Calculated properties

| formula | symmetry | case | functional | result |
|---|---|---|---|---|
| Ag3AuBa3 | C2/m, no. 12 | - | DFT-HSE06 | density of states within about 0.4 eV of the Fermi energy 0.519 states/eV per atom |
| Ni3PtCr | C2/m, no. 12 | (100) facet, 19.0-Å-thick slab | WC | density of states within about 0.2 eV of the Fermi energy 1.574 states/eV per atom |